First-principles data

BaDyFe₄O₇ (space group P2₁, No. 4)
functional: PBE+U
E_form: -2.27 eV per atom